## acac ligand loss from adsorbed Ru(acac)(CO) to give Ru(CO)* and acac* on Ru(10-11), acac: acetylacetonate
harmonic transition-state theory on optB88-vdW//rev-vdW-DF2 results
remark: the same calculation in rev-vdW-DF2 missed its lab check on barriers; the barrier may be too low, as DFT didn't follow the whole path
log₁₀ of the forward rate constant k_f (s⁻¹) at 200 °C: 4.9
log₁₀ of the forward rate constant k_f (s⁻¹) at 300 °C: 6.3
log₁₀ of the forward rate constant k_f (s⁻¹) at 400 °C: 7.4
log10 of the reverse rate constant in s⁻¹ at 300 °C, per site at unit coverages: 5.8

## *MoO2F2 + *H → *MoO2F + *HF on Mo(110)
harmonic transition-state theory on optB88-vdW//rev-vdW-DF2 results
remark: the same calculation in rev-vdW-DF2 missed its lab check on barriers; only an estimate, as no saddle converged
log10 of the forward rate constant in s⁻¹ at 200 °C, per site at unit coverages: -5.5
log10 of the forward rate constant in s⁻¹ at 300 °C, per site at unit coverages: -1.9
log10 of the forward rate constant in s⁻¹ at 400 °C, per site at unit coverages: 0.6
log10 of the reverse rate constant in s⁻¹ at 300 °C, per site at unit coverages: 9.2